Computed values

We ran DFT (r2SCAN) on In4NP2As [R3m] (at 6 GPa) and found that its lattice constant a is 3.949 Å, its lattice constant c is 39.25 Å, its density is 5.735 g/cm³, its mean distance to the nearest neighbour is 2.375 Å, its shortest distance from In to its first shell of neighbours is 2.144 Å and its longest distance from In to its first shell of neighbours is 2.572 Å.
When GaSb3STe5 [R3m, no. 160] (P = 4 GPa) is calculated with r2SCAN+rVV10, the lattice constant a is 4.070 Å, the lattice constant c is 56.86 Å, the density is 6.747 g/cm³, the mean distance to the nearest neighbour is 2.854 Å, the shortest distance from Te to its first shell of neighbours is 2.732 Å and the longest distance from Te to its first shell of neighbours is 3.133 Å.
When Mg2ZnCd2O5 [Imm2] is calculated with DFT (r2SCAN), the lattice constant a is 3.325 Å, the lattice constant b is 16.79 Å, the lattice constant c is 4.808 Å, the density is 5.183 g/cm³ and the mean distance to the nearest neighbour is 2.013 Å.
We ran HSE06+D3 on Mo2SSe2Te [Pm, no. 6] (under biaxial strain of +1% in the (001) plane) and found that its lattice constant a is 5.731 Å, its lattice constant b is 3.317 Å, its lattice constant c is 6.849 Å, its density is 6.717 g/cm³, its mean distance to the nearest neighbour is 2.485 Å and its shortest distance from Se to its first shell of neighbours is 2.511 Å.